## La1 O3 Ti1 (P6<sub>3</sub>/mmc)
MS-PBEl results
remark: doubtful
electronic DOS in a window of about ±0.2 eV centered on the Fermi energy: 0.244 states/eV per atom

## Co2 Ga3 Ta3 (P-62m)
vdW-DF3-opt1 results
electronic DOS in a window of about ±0.2 eV centered on the Fermi energy: 0.857 states/eV per atom

## cubic perovskite SrTaO<sub>3</sub>, ε<sub>biax</sub> = +3% in the (110) plane
AM05 results
electronic DOS in a window of about ±0.2 eV centered on the Fermi energy: 0.236 states/eV per atom
ΔE vs. the undeformed cell: 19.62 meV/atom
mean in-plane stress σ<sub>∥</sub> (positive = tensile): 8.112 GPa

## C1 Mo2 Zn1 (R-3m), in the unit cell of Cr<sub>2</sub>ZnC
HSE06 results
electronic DOS in a window of about ±0.2 eV centered on the Fermi energy: 0.458 states/eV per atom
Fermi velocity averaged over the Fermi surface: 5.374 10⁵ m/s

## Pb1 Te4 Zn3 (Pm-3m)
TM results
electronic DOS in a window of about ±0.2 eV centered on the Fermi energy: 0.245 states/eV per atom

## MnP-type ZrTe (Pnma)
r2SCAN results
electronic DOS in a window of about ±0.2 eV centered on the Fermi energy: 0.390 states/eV per atom

## Fe2TeSeS2 (Pm)
rMS-RPBEl results
electronic DOS in a window of about ±0.2 eV centered on the Fermi energy: 0.105 states/eV per atom

## Pd1 Pt5 (C2/m), at 2.5 GPa
SG4 results
electronic DOS in a window of about ±0.2 eV centered on the Fermi energy: 1.733 states/eV per atom

## Ga4NP2Sb (Pmm2)
HSE06 results
electronic DOS in a window of about ±0.2 eV centered on the Fermi energy: 0.067 states/eV per atom

## Cu6 Ge1 (R-3m), in the unit cell of Cu<sub>6</sub>Sn
SG4 results
electronic DOS in a window of about ±0.2 eV centered on the Fermi energy: 0.302 states/eV per atom

## Al3 Fe5 (Cmmm), [001] axis strained by +1.5%, remaining dimensions unchanged
LDA results
electronic DOS in a window of about ±0.2 eV centered on the Fermi energy: 0.940 states/eV per atom
near-E<sub>F</sub> spin polarization: -30.87 %
largest single-site spin moment (m<sub>max</sub>): 1.965 Bohr magnetons
ΔE vs. the undeformed cell: 3.199 meV/atom
stress along the uniaxial loading direction (positive for tension): 6.089 GPa

## Nb2 Ti1 (Cmcm), ε<sub>biax</sub> = +1% in the (100) plane
HSE06 results
electronic DOS in a window of about ±0.2 eV centered on the Fermi energy: 1.014 states/eV per atom
ΔE vs. the undeformed cell: 2.336 meV/atom
mean in-plane stress σ<sub>∥</sub> (positive = tensile): 2.022 GPa

## NiRhPdGa (F-43m)
r2SCAN results
electronic DOS in a window of about ±0.2 eV centered on the Fermi energy: 0.918 states/eV per atom
Fermi velocity averaged over the Fermi surface: 2.001 10⁵ m/s
near-E<sub>F</sub> spin polarization: -80.26 %
G<sub>Hill</sub>: 53.54 GPa
polycrystalline Young's modulus (Hill): 147.6 GPa
elastic constant C<sub>11</sub>: 221.7 GPa

## Gd2Pd6In (P-3m1), +1.5% uniaxial strain along [0001]
HSE06 results
remark: doubtful
electronic DOS in a window of about ±0.2 eV centered on the Fermi energy: 0.278 states/eV per atom

## γ-MoNi<sub>3</sub>
MS0 results
electronic DOS in a window of about ±0.2 eV centered on the Fermi energy: 0.719 states/eV per atom

## Cd3 Ga5 Mg1 (Fmm2)
r2SCAN results
electronic DOS in a window of about ±0.2 eV centered on the Fermi energy: 0.346 states/eV per atom

## Al1 Ga1 Zr6 (P-6m2)
LAK results
electronic DOS in a window of about ±0.2 eV centered on the Fermi energy: 0.767 states/eV per atom

## Ag2 Al3 Cu1 (P4/mmm)
SCAN results
electronic DOS in a window of about ±0.2 eV centered on the Fermi energy: 0.349 states/eV per atom

## Bi3 Mn1 Rh1 (Cmmm)
LDA results
electronic DOS in a window of about ±0.2 eV centered on the Fermi energy: 0.560 states/eV per atom
near-E<sub>F</sub> spin polarization: -1.43 %
largest single-site spin moment (m<sub>max</sub>): 4.194 Bohr magnetons

## C1 Ta1 Ti2 (P6<sub>3</sub>/mmc), at 20 GPa
PBEsol results
electronic DOS in a window of about ±0.2 eV centered on the Fermi energy: 0.812 states/eV per atom

## ZrZnPbAl (Pmmm), -2.4% biaxial strain in the (001) plane
r2SCAN results
electronic DOS in a window of about ±0.2 eV centered on the Fermi energy: 0.400 states/eV per atom
Fermi velocity averaged over the Fermi surface: 5.983 10⁵ m/s
ΔE vs. the undeformed cell: 8.406 meV/atom
mean in-plane stress σ<sub>∥</sub> (positive = tensile): -3.045 GPa

## S4 V1 W1 (Cm)
vdW-DF-cx results
electronic DOS in a window of about ±0.2 eV centered on the Fermi energy: 0.508 states/eV per atom

## Pd1 Ru1 Si1 (P4/nmm)
MS-PBEl results
remark: doubtful: it relaxed to a cell whose proportions differ from the given one's by over 8%
electronic DOS in a window of about ±0.2 eV centered on the Fermi energy: 1.025 states/eV per atom

## N1 Sc3 (R-3c), in the unit cell of Sc<sub>3</sub>O
PBEsol results
electronic DOS in a window of about ±0.2 eV centered on the Fermi energy: 1.272 states/eV per atom